Computed values

Q: What does r²SCAN+rVV10 give for the reaction H2O(g) → OH* + H* (dissociative adsorption; OH goes to the In atom and H to the N atom) at two bonded surface atoms (bare In and bare N) on unpassivated clean InN(112̄0) surface (lateral cell area of 1.40 nm²)?
A: The Bader charge of the reacting N atom at the transition state is -1.52 e, the Bader charge of the reacting In atom at the transition state is 1.58 e, the Bader charge of the reacting O atom at the transition state is -1.20 e and the Bader charge of the reacting H atom at the transition state is 0.56 e.